formula, case, method, remark, result
"AlMe2Cl adsorbed on Si0.5Ge0.5(100)-(2×1), with one Cl on each dimer atom", "intact molecule, surface coverage 0.82 nm^-2", r2SCAN+rVV10, "one random arrangement of the alloy; at best metastable, as a reacted form is lower in r2SCAN+rVV10", "shortest interfacial Al-Cl bond, adsorbate Al to substrate Cl 2.44 angstrom; largest Al-Cl bond length change upon adsorption 0.073 angstrom"
"AlEt3 adsorbed on Si(100)-(2×1), with one Cl on each dimer atom", "coverage 0.85 per nm², intact", r2SCAN+rVV10, "at best metastable, as a reacted form is lower in r2SCAN+rVV10", "shortest interfacial Al-Cl bond, adsorbate Al to substrate Cl 2.91 angstrom; largest Al-C bond length change upon adsorption 0.010 angstrom"
"AlMe2Cl adsorbed on Cu(100), with half a layer of Cl in fourfold hollows (c(2×2))", "intact molecule, surface coverage 0.99 nm^-2", r2SCAN+rVV10, -, "shortest interfacial Al-Cl bond, adsorbate Al to substrate Cl 2.64 angstrom; largest Al-Cl bond length change upon adsorption 0.026 angstrom"
AlCl3 on chlorinated m-HfO2(-111) with 2.3 on-top and 6.9 bridge-bonded Cl per nm², "intact molecule, surface coverage 0.76 nm^-2", r2SCAN+rVV10, -, "shortest interfacial Al-Cl bond, adsorbate Al to substrate Cl 2.33 angstrom; largest Al-Cl bond length change upon adsorption 0.055 angstrom"